Formula, Space group, Functional, Result
tetragonal Sc11Al2Ge8, I4/mmm, DFT (r2SCAN), 3d-projected electron count per Sc site in the occupied bands 1.9; Sc 3d-band center vs. E_F (occupied states) -1.96 eV; 3p-projected electron count per Al site in the occupied bands 2.4; Al 3p-band center vs. E_F (occupied states) -3.20 eV; 4s-projected electron count per Ge site in the occupied bands 1.4; Ge 4s-band center vs. E_F (occupied states) -8.75 eV
rhombohedral Mo3C2, R-3c, DFT (r2SCAN), 4d-projected electron count per Mo site in the occupied bands 5.0; Mo 4d-band center vs. E_F (occupied states) -3.63 eV; 2p-projected electron count per C site in the occupied bands 3.2; C 2p-band center vs. E_F (occupied states) -5.23 eV
RbCuFe2Cl8, C2/m, r2SCAN+U+rVV10, 3p-projected electron count per Cl site in the occupied bands 5.6; mean energy of the filled chlorine 3p states measured from the valence band edge -3.31 eV
orthorhombic Ba2CuSn3, Fmmm, DFT (r2SCAN), 5p-projected electron count per Ba site in the occupied bands 6.0; Ba 5p-band center vs. E_F (occupied states) -13.87 eV; 3d-projected electron count per Cu site in the occupied bands 9.8; Cu 3d-band center vs. E_F (occupied states) -2.85 eV; 5s-projected electron count per Sn site in the occupied bands 1.5; Sn 5s-band center vs. E_F (occupied states) -7.36 eV
argentojarosite (AgFe3(SO4)2(OH)6), -, r2SCAN+U, 4d-projected electron count per Ag site in the occupied bands 10; mean energy of the filled silver 4d states measured from the valence band edge -0.68 eV; 3d-projected electron count per Fe site in the occupied bands 5.6; mean energy of the filled iron 3d states measured from the valence band edge -6.12 eV; 1s-projected electron count per H site in the occupied bands 0.3; mean energy of the filled hydrogen 1s states measured from the valence band edge -6.32 eV
C9H8MnO6, P21, r2SCAN+rVV10, 3d-projected electron count per Mn site in the occupied bands 5.2; mean energy of the filled manganese 3d states measured from the valence band edge -1.59 eV; 1s-projected electron count per H site in the occupied bands 0.6; mean energy of the filled hydrogen 1s states measured from the valence band edge -6.90 eV; 2p-projected electron count per C site in the occupied bands 2.5; mean energy of the filled carbon 2p states measured from the valence band edge -6.03 eV
tetragonal La2Pt4AuGa3, P-4m2, DFT (r2SCAN), 5d-projected electron count per Au site in the occupied bands 9.6; Au 5d-band center vs. E_F (occupied states) -4.79 eV; 4s-projected electron count per Ga site in the occupied bands 1.2; Ga 4s-band center vs. E_F (occupied states) -6.82 eV; 4p-projected electron count per Ga site in the occupied bands 2.1; Ga 4p-band center vs. E_F (occupied states) -3.46 eV
monoclinic Sr2ZrVO6, P2_1/c, r2SCAN+U, 4d-projected electron count per Zr site in the occupied bands 1.9; mean energy of the filled zirconium 4d states measured from the valence band edge -4.35 eV; 3d-projected electron count per V site in the occupied bands 2.9; mean energy of the filled vanadium 3d states measured from the valence band edge -3.67 eV; 2p-projected electron count per O site in the occupied bands 5.1; mean energy of the filled oxygen 2p states measured from the valence band edge -3.38 eV